First-principles data

Formula, System, Method, Remark, "⟨ICOHP⟩ of intact O–Ga back bonds, before modification, surface O sites taking up 1 added H [eV]", Final-state average ICOHP of the unbroken back bonds to Ga of surface O atoms having 1 added H neighbours [eV]
reconstructed clean β-Ga2O3(010) surface after adsorption of 2.9 H/nm², surface area of 1.37 nm² per cell, r2SCAN+rVV10, "a rebuilt layer, which a real surface needn't reach; from a provisional projection", -5.81, -5.40